Calculated properties

With ωB97M-V/SMD//B3LYP-D4 with no outer waters, we obtain for the aqueous [Ir(C6H5N3)(H2O)5]³⁺ ion (octahedral, singlet, ligand bound by 1 ring N, protonated at ring N; ligand, in any protonation state: benzotriazole) a HOMO energy of -9.416 eV, an orbital energy of the possibly diffuse LUMO of -0.114 eV, a continuum solvation free energy ΔG_solv of -1772.4 kJ mol⁻¹ and a μ (center-of-mass origin) of 11.85 D.
Calculations on Pb(C2H7NO)2(H2O)²⁺ (aq) (roughly square pyramidal, singlet, ligand bound by 2 alcohol OH and 2 amine N, protonated at coordinated alcohol O ×2; ligand, in any protonation state: ethanolamine) with ωB97M-V/SMD//B3LYP-D4 with no outer waters yield a HOMO energy of -9.972 eV, an orbital energy of the possibly diffuse LUMO of 0.617 eV, a continuum solvation free energy ΔG_solv of -817.8 kJ mol⁻¹ and a μ (center-of-mass origin) of 4.29 D.
With ωB97M-V/SMD//B3LYP-D4 with no outer waters, we obtain for the aqueous [Au(C3H4N2)2(H2O)2]³⁺ ion (square planar, singlet, ligand bound by 2 ring N, protonated at ring N ×2; ligand, in any protonation state: pyrazole) a HOMO energy of -10.624 eV, an orbital energy of the possibly diffuse LUMO of -2.405 eV, a continuum solvation free energy ΔG_solv of -1733.8 kJ mol⁻¹ and a μ (center-of-mass origin) of 7.01 D.
Calculations on [AsO(C6H4O2)]⁻(aq) (trigonal pyramidal, singlet, ligand bound by 2 phenolic O; ligand, in any protonation state: catecholate) with ωB97M-V/SMD//B3LYP-D4 with no outer waters yield a HOMO energy of -7.795 eV, an orbital energy of the possibly diffuse LUMO of 1.321 eV, a continuum solvation free energy ΔG_solv of -257.1 kJ mol⁻¹ and a μ (center-of-mass origin) of 6.62 D.
Calculations on La(C2H7O7P2)(H2O)7²⁺ (aq) (capped square antiprismatic, singlet, ligand bound by 2 phosphoryl O, protonated at alcohol O and phosphoryl O ×3; ligand, in any protonation state: 1-hydroxyethane-1,1-diphosphonate) with ωB97M-V/SMD//B3LYP-D4 with no outer waters yield a HOMO energy of -10.357 eV, an orbital energy of the possibly diffuse LUMO of 0.296 eV, a continuum solvation free energy ΔG_solv of -892.0 kJ mol⁻¹ and a μ (center-of-mass origin) of 17.00 D.
Calculations on aqueous [Rh(C3H4N2)(H2O)5]³⁺ (octahedral, singlet, ligand bound by 1 ring N, protonated at ring N; ligand, in any protonation state: pyrazole) with ωB97M-V/SMD//B3LYP-D4 with no outer waters yield a HOMO energy of -10.146 eV, an orbital energy of the possibly diffuse LUMO of -0.766 eV, a continuum solvation free energy ΔG_solv of -1859.6 kJ mol⁻¹ and a μ (center-of-mass origin) of 11.88 D.
With ωB97M-V/SMD//B3LYP-D4 with no outer waters, we obtain for aqueous [CeCl2(OH)(H2O)4]⁺ (pentagonal bipyramidal, singlet) a HOMO energy of -10.398 eV, an orbital energy of the possibly diffuse LUMO of -1.742 eV, a continuum solvation free energy ΔG_solv of -422.5 kJ mol⁻¹ and a μ (center-of-mass origin) of 14.92 D.
With ωB97M-V/SMD//B3LYP-D4 with no outer waters, we obtain for [Cd(SO4)(OH)(H2O)3]⁻(aq) (distorted trigonal bipyramidal, singlet, ligand bound by 1 sulfuryl O; ligand, in any protonation state: sulfate) a HOMO energy of -9.776 eV, an orbital energy of the possibly diffuse LUMO of 0.494 eV, a continuum solvation free energy ΔG_solv of -433.6 kJ mol⁻¹ and a μ (center-of-mass origin) of 23.30 D.
Calculations on [TaO(C2H4NO2)(OH)3]⁻(aq) (distorted octahedral, singlet, ligand bound by 1 O on N and 1 carbonyl O, protonated at amide N; ligand, in any protonation state: acetohydroxamate) with ωB97M-V/SMD//B3LYP-D4 with no outer waters yield a HOMO energy of -8.934 eV, an orbital energy of the possibly diffuse LUMO of 0.905 eV, a continuum solvation free energy ΔG_solv of -362.7 kJ mol⁻¹ and a μ (center-of-mass origin) of 15.25 D.
Calculations on aqueous [TaO(C9H6NO)(OH)3]⁻ (distorted octahedral, singlet, ligand bound by 1 phenolic O and 1 ring N; ligand, in any protonation state: 8-hydroxyquinolinate) with ωB97M-V/SMD//B3LYP-D4 with no outer waters yield a HOMO energy of -7.959 eV, an orbital energy of the possibly diffuse LUMO of 0.159 eV, a continuum solvation free energy ΔG_solv of -326.6 kJ mol⁻¹ and a μ (center-of-mass origin) of 18.75 D.
Calculations on [Cr(C6H6O7)(H2O)4]⁺ dissolved in water (octahedral, quartet, ligand bound by 1 alcohol O and 1 carboxyl O, protonated at carboxyl O ×2; ligand, in any protonation state: citrate) with ωB97M-V/SMD//B3LYP-D4 with no outer waters yield a HOMO energy of -9.584 eV, an orbital energy of the possibly diffuse LUMO of 0.464 eV, a continuum solvation free energy ΔG_solv of -411.4 kJ mol⁻¹ and a μ (center-of-mass origin) of 18.75 D.
Calculations on [CoBr2(H2O)4] in water (quartet state, octahedral geometry) with ωB97M-V/SMD//B3LYP-D4 with no outer waters yield a HOMO energy of -9.013 eV, an orbital energy of the possibly diffuse LUMO of 0.489 eV, a continuum solvation free energy ΔG_solv of -133.0 kJ mol⁻¹ and a dipole moment μ of 3.60 D.
With ωB97M-V/SMD//B3LYP-D4 with no outer waters, we obtain for [Pt(C3H2O4)(OH)2(H2O)2] in water (octahedral, singlet, ligand bound by 2 carboxyl O; ligand, in any protonation state: malonate) a HOMO energy of -10.286 eV, an orbital energy of the possibly diffuse LUMO of -0.333 eV, a continuum solvation free energy ΔG_solv of -206.0 kJ mol⁻¹ and a dipole moment μ of 16.45 D.
Calculations on [RuBr2(H2O)4]⁺ dissolved in water (oct., spin mult. 2) with ωB97M-V/SMD//B3LYP-D4 with no outer waters yield a HOMO energy of -9.337 eV, an orbital energy of the possibly diffuse LUMO of -1.587 eV, a continuum solvation free energy ΔG_solv of -364.3 kJ mol⁻¹ and a μ (center-of-mass origin) of 14.19 D.